Simulation summary

Compound; Space group; Case; experimental value; Theory; Remark; Result
Pb2Ni3F10; C2/m; -; -; PBE+U; -; largest atomic spin magnetic moment 1.840 μ_B
KNiGaF6; No. 74; -; -; PBE+U; -; largest atomic spin magnetic moment 1.840 μ_B
Lu2CrAl3; No. 194; -; -; GGA-PBE; -; largest atomic spin magnetic moment 2.710 μ_B
K2CoSe2; No. 72; spins antiparallel between neighbouring (001) planes; -; GGA-PBEsol; -; "largest atomic spin magnetic moment 1.784 μ_B; E − E(FM start) -51.72 meV per Co atom"
Zr2CoAsP; P63/mmc; -; -; GGA-PBE; -; largest atomic spin magnetic moment 0.480 μ_B
Mn2PBr; Cm; +1% uniaxial strain along [100]; -; HSEsol; -; largest atomic spin magnetic moment 4.171 μ_B
Ge2VSbTe5; P3m1; +1.6% biaxial strain in the (0001) plane; -; HSE06; -; largest atomic spin magnetic moment 2.115 μ_B
Cs2MoHgF6; Fm-3m; -; -; RPBE+U; -; largest atomic spin magnetic moment 1.746 μ_B
Hf2ZrVO8; No. 65; -3.6% biaxial (001) strain at constant perpendicular cell length; -; SCAN; -; largest atomic spin magnetic moment 0.961 μ_B
Na2Li2MnO4; No. 63; -; -; r²SCAN; -; largest atomic spin magnetic moment 2.710 μ_B
Bi2FeAlO6; No. 146; -; -; WC; -; largest atomic spin magnetic moment 3.710 μ_B
LaCeO3; No. 156; +0.8% equibiaxial strain in (0001); -; GGA-PBEsol; -; "largest atomic spin magnetic moment 0.842 μ_B; energy relative to the unstrained structure 1.231 meV per atom; average in-plane stress (σ_xx + σ_yy)/2 (tensile > 0) 1.750 GPa"
CrBi2S2Te2; -; 2D slab; -; HSE06; -; largest atomic spin magnetic moment 3.904 μ_B
nickel monoxide (NiO); No. 166; -; ordered moment 2 μB (rhombohedral, for Ni, neutron diffraction); PBE+U; -; largest atomic spin magnetic moment 1.710 μ_B
K2Co2Zn4O7; No. 58; -; -; PBE+U; -; largest atomic spin magnetic moment 2.630 μ_B
YNiBi; F-43m; on the lattice of YPtBi; -; LDA (VWN); -; largest atomic spin magnetic moment 0.000 μ_B
Fe2GaO4; Imma; -; -; r²SCAN; -; largest atomic spin magnetic moment 3.870 μ_B
Cs2MoNaF6; No. 225; -; -; GGA-PBE; doubtful; largest atomic spin magnetic moment 1.705 μ_B
CrNbF6; No. 139; -; -; PBE+U; -; largest atomic spin magnetic moment 3.603 μ_B
D023 MnPd3; I4/mmm; spins alternating (110) planes; MnPd3 (tetragonal, I4/mmm): ordered moment 4.1 μB (for Mn, 77 K); PW91; -; largest atomic spin magnetic moment 3.966 μ_B
cubic perovskite barium ruthenium trioxide; No. 221; under an applied pressure of 6 GPa; -; HSEsol; -; largest atomic spin magnetic moment 1.084 μ_B
VCl2; C2/m; -; -; PBE+D2; -; largest atomic spin magnetic moment 2.317 μ_B
Co2TiO5; No. 63; -; -; r²SCAN; -; largest atomic spin magnetic moment 0.000 μ_B
CuCo2Ge2; Pmma; -; -; GGA-PBE; -; largest atomic spin magnetic moment 0.420 μ_B
Fe3Pt2Ni3; No. 99; -; -; LDA; -; largest atomic spin magnetic moment 2.732 μ_B
BaPbFe4O8; No. 44; -; -; r²SCAN; -; largest atomic spin magnetic moment 3.840 μ_B
Mn6O5F7; No. 5; -; -; PBE+U; -; largest atomic spin magnetic moment 4.170 μ_B
Fe2Co4InAl; No. 166; +3.6% biaxial (0001) strain at constant perpendicular cell length; -; LDA; -; largest atomic spin magnetic moment 2.921 μ_B
HfZr2VO8; No. 115; -; -; optB88-vdW; -; largest atomic spin magnetic moment 1.061 μ_B
Ca7NiPt2O12; No. 155; -; -; r²SCAN; -; largest atomic spin magnetic moment 1.640 μ_B
LiCr2InF8; No. 97; -1.2% equibiaxial strain in (001); -; GGA-PBE; -; "largest atomic spin magnetic moment 3.661 μ_B; energy relative to the unstrained structure 1.957 meV per atom; average in-plane stress (σ_xx + σ_yy)/2 (tensile > 0) -1.594 GPa"
H4MnO2Cl2; No. 12; -; -; GGA-PBE; -; largest atomic spin magnetic moment 4.492 μ_B